Cd in Ni at 400 K
functional: DFT-r2SCAN
GB segregation free energy: -0.775 eV
E_seg at the most stable site: -1.06 eV
excess volume per solute atom: 8.14 Å^3

P-6m2 InSe(0001) on Pnma Sr2Ge(100)
functional: r2SCAN+rVV10 with HSE06 band edges
valence band lineup (InSe measured from Sr₂Ge): -1.24 eV
conduction band lineup (InSe measured from Sr₂Ge): -0.922 eV

P63mc AlN(11-20) on Fdd2 PdF4(100)
functional: r2SCAN+rVV10
smallest cross-interface atomic separation: 1.47 Å

interface of SrHfO₃ with KTaO₃ on a (001) KTaO₃ substrate
functional: a dielectric-dependent hybrid + spin-orbit coupling
valence band lineup (SrHfO₃ measured from KTaO₃): -0.172 eV
theoretical band gap E_g of SrHfO₃: 6.31 eV
theoretical band gap E_g of KTaO₃: 3.77 eV

amorphous Al0.9Ga0.1O1.5 on GaN
functional: dielectric-dependent PBE0
remark: a learned potential made the glass
theoretical insulator band gap: 6.80 eV

Li₂O(111)/GdScO₃(110)
functional: r2SCAN+rVV10
interfacial work of separation: 0.969 J m⁻²
smallest cross-interface atomic separation: 1.79 Å
interface dipole: -1.54 eV

RbMnF₃(111) deposited on 6H SiC(0001)B
functional: r2SCAN+rVV10 with HSE06 band edges
valence band lineup (RbMnF₃ measured from SiC): -0.466 eV
conduction band lineup (RbMnF₃ measured from SiC): 2.11 eV

AuCu3-type YSn₃ in Pm-3m, #221
functional: DFT-r2SCAN
theoretical electronic band gap: 0.00 eV

TbHg(111)/LiNbO₂(0001)
functional: r2SCAN+rVV10
remark: this method failed a lab check: work of separation
interfacial work of separation: 1.80 J m⁻²

Dy(10-10) on AgInSe₂(101)
functional: r2SCAN+rVV10 with HSE06 band edges
remark: this method failed a lab check: a barrier's change between two metals on one substrate; 4f levels left out
Schottky barrier height for electrons: 0.0977 eV
Schottky barrier height for holes: 0.785 eV

Hg0.5Zn0.25Cd0.25S0.1875Te0.8125/MgTe on MgTe(110)
functional: HSE06 + spin-orbit coupling
conduction band lineup (MgTe measured from Hg₀.₅Zn₀.₂₅Cd₀.₂₅S₀.₁₈₇₅Te₀.₈₁₂₅): 1.81 eV
valence band lineup (Hg₀.₅Zn₀.₂₅Cd₀.₂₅S₀.₁₈₇₅Te₀.₈₁₂₅ measured from MgTe): 0.874 eV
theoretical band gap E_g of Hg₀.₅Zn₀.₂₅Cd₀.₂₅S₀.₁₈₇₅Te₀.₈₁₂₅: 0.323 eV
theoretical band gap E_g of MgTe: 3.01 eV

cubic TaN(100) on SrZrN₂(10-14)
functional: r2SCAN+rVV10 with HSE06 band edges
remark: this method failed a lab check: a barrier's change between two metals on one substrate
Schottky barrier height for electrons: -0.280 eV
Schottky barrier height for holes: 1.43 eV

Ti₂AlC(0001) on BaZnOS(010)
functional: r2SCAN+rVV10 with HSE06 band edges
remark: this method failed a lab check: a barrier's change between two metals on one substrate
Schottky barrier height for electrons: 0.537 eV
Schottky barrier height for holes: 2.84 eV

Mo(111)/hexagonal Co(0001)
functional: r2SCAN+rVV10
interfacial work of separation: 3.98 J m⁻²
smallest cross-interface atomic separation: 2.47 Å
ΔΦ (Mo relative to Co): -1.07 eV

Al(100)/Pd₇Se₄(100)
functional: r2SCAN+rVV10
interfacial work of separation: 3.21 J m⁻²
smallest cross-interface atomic separation: 2.35 Å
ΔΦ (Al relative to Pd₇Se₄): -0.459 eV

MnPt(110)/TiSi(001)
functional: r2SCAN+rVV10
interfacial work of separation: 3.18 J m⁻²
smallest cross-interface atomic separation: 2.30 Å
ΔΦ (MnPt relative to TiSi): 0.681 eV

InVO₄(011) deposited on BaSrTi₂O₆(110) [perovskite (100)]
functional: r2SCAN+rVV10 with HSE06 band edges
valence band lineup (InVO₄ measured from BaSrTi₂O₆): -1.08 eV
conduction band lineup (InVO₄ measured from BaSrTi₂O₆): 0.259 eV

bilayer with InSe on top of SnSe
functional: HSE06 with r2SCAN's spin-orbit shift
theoretical band gap E_g of SnSe: 1.51 eV
theoretical band gap E_g of InSe: 2.39 eV

Fm-3m CaO(100) on P4mm BaTiO3(110)
functional: r2SCAN+rVV10 with HSE06 band edges
valence band lineup (CaO measured from BaTiO₃): 1.25 eV
conduction band lineup (CaO measured from BaTiO₃): 3.28 eV

Al(100)/tetragonal ZrO₂(001)
functional: r2SCAN+rVV10
remark: this method failed a lab check: work of separation
interfacial work of separation: 1.16 J m⁻²

In0.3125Al0.6875As0.3125P0.6875/AlAs0.8125P0.1875 on In0.125Ga0.875As(001)
functional: HSE06 + spin-orbit coupling
conduction band lineup (AlAs₀.₈₁₂₅P₀.₁₈₇₅ measured from In₀.₃₁₂₅Al₀.₆₈₇₅As₀.₃₁₂₅P₀.₆₈₇₅): -0.0193 eV
valence band lineup (In₀.₃₁₂₅Al₀.₆₈₇₅As₀.₃₁₂₅P₀.₆₈₇₅ measured from AlAs₀.₈₁₂₅P₀.₁₈₇₅): -0.0683 eV
theoretical band gap E_g of In₀.₃₁₂₅Al₀.₆₈₇₅As₀.₃₁₂₅P₀.₆₈₇₅: 1.96 eV
theoretical band gap E_g of AlAs₀.₈₁₂₅P₀.₁₈₇₅: 1.88 eV

Bi₂GeTe₄(0001) deposited on MoO₃(100)
functional: r2SCAN+rVV10 with HSE06 band edges
valence band lineup (Bi₂GeTe₄ measured from MoO₃): 3.07 eV
conduction band lineup (Bi₂GeTe₄ measured from MoO₃): 0.207 eV

MgAl₂O₄(100) deposited on SrTiO₃(100), coincidence cell 2
functional: r2SCAN+rVV10 with HSE06 band edges
valence band lineup (MgAl₂O₄ measured from SrTiO₃): -1.25 eV
conduction band lineup (MgAl₂O₄ measured from SrTiO₃): 2.68 eV

Ge3AsP2 in C2/m
functional: r2SCAN+rVV10
calculated density: 4.43 g/cm³
decomposition energy (negative if stable): 0 meV atom⁻¹
cohesive energy per atom: 3.76 eV per atom